Calculated properties

Crystal, Space group, Method, Remark, Result
Co3CdO4, #221, PET-OMat-S (machine-learned potential), not the ground state, volume 11.1 Å³/atom
NbO, #221, HSE06, -, mean density of states in a window of roughly ±0.4 eV centred on EF 0.262 states/eV per atom